First-principles data

Formula & Space group & System & Method & Remark & Result \\
\hline
4H-CSi & No. 186 & nitrogen interstitial defect (N$_{\mathrm{i}}$), 4H polytype, charge 0, Cs symmetry, local vibrational mode: the 3rd highest of 4 & HSE06 at r²SCAN's lattice & - & ν$_{harm}$ 1049 1/cm \\
gaseous Ni(C5Me5)2 & - & - & PBE0-D3(BJ) & - & permanent electric dipole moment 0.00 D; HOMO level -4.34 eV; calculated H-L gap 4.02 eV; vibrational zero-point energy 1163.8 kJ/mol; standard molar entropy at 298 K 707 J/(mol K); harmonic wavenumber of the strongest infrared band 3033 1/cm \\
silicon (100) surface (2×1) whose dimers each carry one hydrogen atom and one OH group, with all the groups on the same side of the row & - & C atom (bonded to 3 H and Ga; one of 3 alike) of intact adsorbed GaMe3, adsorbate coverage of 0.85 per nm² & PBEsol ΔSCF on r²SCAN+rVV10 geometries & not checked against measurements & C 1s XPS chemical shift vs. gas-phase Ga(CH3)3 (C bonded to 3 H and Ga) -2.02 eV \\
gas-phase dissociative electron attachment e⁻ + GeH3(vinyl) → GeH2(vinyl) + H⁻ & - & - & B2GP-PLYP-D3(BJ)//ωB97X-D3(BJ) & not checked against measurements & E$_{th}$ (thermochemical, 0 K) 2.95 eV \\
van der Waals heterostructure of monolayer SnSe$_{2}$ on polar monolayer In$_{2}$S$_{3}$ (α-In$_{2}$Se$_{3}$ structure) & - & 1×1/1×1 stacking, polar layer strained to match, polarization pointing toward SnSe$_{2}$ on its tetrahedral side & rev-vdW-DF2 & not checked against measurements & valence band offset (VBO) of SnSe$_{2}$ measured upward from the polar layer's valence band edge -0.449 eV; vacuum-aligned VBM of SnSe$_{2}$ (vacuum taken below the polar layer) -7.573 eV; vacuum-aligned CBM of SnSe$_{2}$ (vacuum reference below the polar layer) -6.850 eV \\
dried a-SiO$_{2}$ with strained, exposed Si atoms and 1.4 free OH groups per nm² & - & C atom (bonded to H, N and C; one of 2 alike) of intact adsorbed pyridine, adsorbate coverage of 0.69 per nm² & r²SCAN ΔSCF on r²SCAN+rVV10 geometries & its lab check passed, but had no case like this; one small patch, and a learned potential made the glass; the surface is metastable, as it has a lower form; less sure, as electrons probably drifted into a level that the hole pulls down & BE(C 1s) relative to E$_{vac}$ of the surface prior to adsorption (single-line experimental calibration) 292.70 eV \\
rhodplumsite (Pb$_{2}$Rh$_{3}$S$_{2}$) & - & at the r2SCAN equilibrium geometry & HSE06 & - & ρ₀λ product along a (constant mean free path approximation) 22.8 ×10⁻¹⁶ Ω m²; ρ₀λ product along c (constant mean free path approximation) 32.3 ×10⁻¹⁶ Ω m²; product of bulk resistivity and electron mean free path ρ$_{0λ}$ (constant λ, conductivity averaged over directions) 25.3 ×10⁻¹⁶ Ω m² \\
N adatom on bcc W(110), one per surface cell & - & surface unit cell of area 114 Å² & LAK + Boltzmann transport & the same calculation in r2SCAN missed its lab check & 1 − p, with p the Fuchs specularity parameter (0 for specular reflection) 0.326; direction-averaged (ρ − ρ$_{bulk}$)·d per surface of a thick film 5.31 μΩ cm nm; resistivity size-effect coefficient per surface, Δρ × t, thick-film limit, transport along [001] 6.86 μΩ cm nm; resistivity size-effect coefficient per surface, Δρ × t, thick-film limit, transport along [1$\bar{1}$0] 3.76 μΩ cm nm; diffuse-scattering cross-section of a single defect 33.8 Å²; rise in ρd above the clean-surface value, normalised to one defect per nm² 5.52 μΩ cm nm \\
the reaction Rh(CH2CHCH2)* + H* → Rh* + CH3CHCH2* on Al/Rh-terminated RhAl(110) & - & - & harmonic transition-state theory on RPBE//rev-vdW-DF2 & the saddle is only one stage's, and another may be higher; DFT didn't follow the whole path & log10 k$_{fwd}$ (s⁻¹ per site, unit coverages) at 200 °C 2.5; log10 k$_{fwd}$ (s⁻¹ per site, unit coverages) at 300 °C 4.3; log10 k$_{fwd}$ (s⁻¹ per site, unit coverages) at 400 °C 5.6; common logarithm of the rate constant of the back reaction in s⁻¹ per site, at 300 °C and unit coverages 8.8 \\
antipolar orthorhombic (Pbca) HfO2 with Sr on 3.12% of the cation sites and compensating vacancies on 1.56% of the O sites & - & clamped to the polar phase's (111) plane at +2% biaxial strain, in its own lowest orientation, one quasi-random Hf31SrO63 cell & r2SCAN & not checked against measurements & relative energy with respect to the ferroelectric Pca2_1 film -6.6 meV per formula unit \\
hydroxylated α-Al2O3(0001), with 15.3 bridging OH per nm² & - & surface Al atom (bonded to 5 O, and to N of the adsorbate; 0.9 Å below the adsorbate-free surface's top heavy atom) beside the adsorbed product of the step OH* + aniline → NHPh* + H2O, coverage 0.73 per nm² & r²SCAN on r²SCAN+rVV10 geometries & the product may have lower forms & ground-state partial charge on Al from Bader analysis 2.50 e; Bader charge of Al with the core hole (hole charge included) 2.96 e \\
elementary step Si$_{2}$H$_{6}$(ad) → SiH$_{3}$SiH$_{2}$(ad) + H(ad) on acac-modified Ru(0001) (ligand density 1.9 nm⁻²) & - & 1.59 nm² cell, acac: acetylacetonate & harmonic transition-state theory on r²SCAN+rVV10//rev-vdW-DF2 & the same calculation in rev-vdW-DF2 missed its lab check on clean surfaces' barriers & log10(s$_{r}$) at 300 °C, with s$_{r}$ the reactive sticking coefficient without blocking by the layer 0.0 \\
CCl$_{2}$CCl⁺ + Cl dissociation pathway of isolated C$_{2}$Cl$_{4}$⁺ & - & parent molecule: tetrachloroethylene & ωB97M-V//ωB97X-D3(BJ) & not checked against measurements & dissociation energy D_0 3.48 eV \\
cleavage of the SiHF-Si backbond by F⁻ in water on an edge of the H-capped Si10 cage model of Si(100) & - & associative attack at 1 molar etchant, with 3 more water molecules included explicitly & LC-ωPBE-D3(BJ)/SMD//B3LYP-D4 & this method missed its lab check & ΔG(separated reactants → reactant complex) at 25 °C 37.2 kJ/mol; Gibbs free energy of the first intermediate (adduct) relative to the separated reactants at 25 °C 11.1 kJ/mol; Gibbs free energy change at 25 °C from the separated reactants to the second intermediate, with the bond broken and a new group bonded to the central atom 66.9 kJ/mol; free energy of the Si–O bond-forming transition state TS3 relative to the isolated reactants at 25 °C 78.9 kJ/mol; Gibbs free energy change ΔG from the free reactants to the 3rd intermediate (bond broken, central atom bearing a new group) at 25 °C 70.5 kJ/mol; free energy of the H-transfer transition state TS4 relative to the isolated reactants at 25 °C 71.4 kJ/mol \\
gas-phase reaction HN(CH3)2 + Si(CH3)(OSiH3)3 → CH4 + Si(OSiH3)3(N(CH3)2) & - & second reactant: a molecular model of a methyl; surface modeled: a low-k organosilicate & ωB97M-V//ωB97X-D3(BJ) & - & Eckart tunneling coefficient of the highest-lying transition state at 100 °C 2.2; Eckart tunneling coefficient of the highest-lying transition state at 200 °C 1.6; Eckart tunneling coefficient of the highest-lying transition state at 300 °C 1.3; Eckart tunneling coefficient of the highest-lying transition state at 400 °C 1.2 \\
amorphous Ga-Zn oxide (Ga:Zn = 1:2) & - & Ga atom (bonded to 4 O at 1.83 to 1.86 Å), defect-free, quenched sample 1 & r2SCAN & such values missed their lab check; a learned potential made the glass & ⁷¹Ga quadrupolar coupling constant C_Q 6.2 MHz; η (EFG) 0.60 \\